Calculated properties

formula & space group & case & theory & r$_{min}$(Pt–N), charge state q = 0 [Å] & off-center displacement of Pt (charge state 0) [Å] & r$_{min}$(Pt–N), charge state q = -1 [Å] & off-center displacement of Pt (charge state -1) [Å] & r$_{min}$(Pt–N), charge state q = -2 [Å] & off-center displacement of Pt (charge state -2) [Å] \\
\hline
InAl7N8 & Cm & Pt on In's site, an ordered alloy & DD-RSH-CAM & 2.07 & 0.04 & 2.10 & 0.26 & 2.06 & 0.48 \\